CuPd (Pm-3m), tensile loading in the [100] direction, uniaxial stress state by r2SCAN meta-GGA (remark: past the first instability in r2SCAN) -> lowest phonon frequency (over a small supercell's wavevectors without the translations, negative if imaginary, at 3.1% tensile strain) -0.36 THz, lowest phonon frequency (over a small supercell's wavevectors without the translations, negative if imaginary, at 3.8% tensile strain) -0.70 THz, lowest phonon frequency (over a small supercell's wavevectors without the translations, negative if imaginary, at 4.4% tensile strain) -0.90 THz, lowest phonon frequency (over a small supercell's wavevectors without the translations, negative if imaginary, at 5.6% tensile strain) -1.15 THz